DFT results

Calculations on trigonal RbCrTeO6 [P312] with vdW-DF2 yield a magnetic moment per atom of 0.11 μB/atom.

Calculations on rhombohedral BaCuZn2 [R-3m] with MACE-MPA-0 (machine-learned potential) yield a cell volume per atom of 24.6 Å³ per atom.